Calculated properties

crystal; symmetry; method; result
U2NpHfN4; P2/m; r²SCAN; "closest Hf–N contact distance 2.26 Å; closest U–N contact distance 2.38 Å; closest Np–N contact distance 2.44 Å"
Mn2Nb3O12V; #7; r²SCAN+U; "effective density of states at the valence band edge at 300 K 7.5e+20 cm^-3; energy offset ΔE to the next same-spin valence band 0.10 eV; energy separation between the spin-up and spin-down valence-band maxima 0.01 eV"
FeIr2Rh; #25; r²SCAN; "closest Rh–Ir contact distance 2.64 Å; closest Fe–Rh contact distance 2.66 Å; closest Fe–Ir contact distance 2.67 Å"
Zn2GaAl4; R-3m; r²SCAN; formation energy per atom 0.05 eV atom⁻¹